DFT results

Calculations on zincblende CdTe with DFT-PBE yield a theoretical smallest direct gap of 0.743 eV. In the lab, CdTe (F-43m) shows a band gap of 1.47 eV (direct).